## W5Si3 (I4/mcm), W on Si's site paired with interstitial Si, lowest such form found
PBEsol + dilute-defect thermodynamics results
remark: not checked against measurements
effective defect formation energy E_f,eff from the local Arrhenius slope of concentration at 300 °C, stoichiometric compound: 5.29 eV
Arrhenius formation energy at 300 °C in Si-rich material (0.2 at.% excess Si): 5.85 eV
Arrhenius formation energy at 300 °C in W-rich material (0.2 at.% excess W): 5.07 eV

## amorphous SiO₂ with a surface OH concentration of 4.1 per nm², reaction O-H* + O-GaEt2* → (O)2GaEt* + C2H6 (later ligand exchange; following O-H* + GaEt3 → O-GaEt2* + C2H6; the grafted Ga is bonded to one O and one OH of the surface), surface supercell of 1.45 nm²
r2SCAN+rVV10 results
remark: one patch of a glass that a learned potential made
q_Bader of the reacting O atom at the TS: -1.48 e
q_Bader of the reacting H atom at the TS: 0.48 e
q_Bader of the reacting Ga atom at the TS: 1.58 e
q_Bader of the reacting C atom at the TS: -0.45 e